Simulation summary

formula & functional & largest principal refractive index in the long-wavelength limit & WDD single-effective-oscillator energy E$_{o}$ [eV] \\
\hline
palmierite-type Nb$_{2}$Ba$_{3}$O$_{8}$ & r2SCAN with the gap of HSE06, with independent particles & 1.93 & 9.9 \\
beta-Bi$_{2}$O$_{3}$ & r2SCAN with the gap of HSE06, with independent particles & 2.31 & 6.6 \\